Q: What does r²SCAN give for HfTaNbC3 in C2/m, monoclinic?
A: The shear modulus μ is 218 GPa and the tensile modulus is 526 GPa.

Task: estimate the G0W0@r2SCAN (with r2SCAN's spin-orbit coupling added) result for GaSi3O3N3 in P-6m2, hexagonal.
Answer: minimum vertical band gap from one-shot GW with spin-orbit coupling 3.17 eV and lowest direct bandgap relative to the fundamental bandgap (one-shot GW with spin-orbit interaction) 0.28 eV

Q: What does r²SCAN give for CaTaN2 in Pnma, orthorhombic?
A: The bulk modulus K is 178 GPa.

Task: estimate the DD-r2SCANH with spin-orbit coupling result for Mg2HfTiO6 in R3.
Answer: computed energy band gap 6.57 eV

Task: estimate the r2SCAN+rVV10 result for Nb4P2S21 in C2, monoclinic.
Answer: D_calc 2.95 g/cm3, formation energy with respect to competing phases 0 meV atom⁻¹ and atomization energy per atom 4.32 eV per atom

Q: What does r²SCAN give for Ti4Au5C3 in Pmmn?
A: The net spin moment is 0.00 Bohr magnetons per atom.

Task: estimate the r2SCAN+rVV10 result for RaAc11Sb4Te8 in P-3m1, trigonal.
Answer: surface energy of the most stable facet and termination 0.59 J/m2

Q: What does r²SCAN give for Ba2ZnS3 in Pnma?
A: The D_calc is 4.49 g/cm3, the formation energy with respect to competing phases is -16 meV atom⁻¹ and the atomization energy per atom is 4.36 eV per atom.
In the lab, it shows a density of 4.52 g/cm³ (orthorhombic, calculated from lattice parameters).

Task: estimate the r²SCAN result for Ir5Pt2 in R-3m, rhombohedral.
Answer: bulk modulus K 341 GPa

Q: What does r²SCAN give for K6Ir2O9 in Cmcm, orthorhombic?
A: The net spin moment is 0.00 Bohr magnetons per atom.

Task: estimate the r²SCAN result for a (101) slab of Nb10O23 in C2/m, monoclinic.
Answer: E_vac − E_F 3.99 eV

Q: What does r²SCAN give for the (0001) surface of MnIrGa in P63/mmc?
A: The E_vac − E_F is 3.93 eV.

Q: What does r²SCAN give for Y2Zn4HfO4S5 in P-4m2, tetragonal?
A: The D_calc is 5.24 g/cm3, the formation energy with respect to competing phases is 74 meV atom⁻¹ and the atomization energy per atom is 5.14 eV per atom.

Task: estimate the r2SCAN+rVV10 result for Rb4NaCuO3 in C2/m, monoclinic.
Answer: bulk modulus K 18 GPa

Q: What does r²SCAN give for HfTiO4 in I41md?
A: The shear modulus μ is 108 GPa and the tensile modulus is 280 GPa.

Task: estimate the r²SCAN result for a (0001) slab of CaZnHf2O6 in R-3, rhombohedral.
Answer: ionization potential 6.78 eV